DFT results

tetragonal AgAu11In2Sn2 (space group I4/mmm) / GGA-PBEsol (remark: doubtful: the cell and its end members may not have kept one structure) / formation energy referenced to the P4/mmm phases of Ag6InSn and Au6InSn -9.139 meV per atom
tetragonal Ag7Au5In2Sn2 (space group I-42m) / r2SCAN+D3(BJ) (remark: doubtful: it includes the strain energy of another functional's geometry) / formation energy referenced to the P4/mmm phases of Ag6InSn and Au6InSn -43.08 meV per atom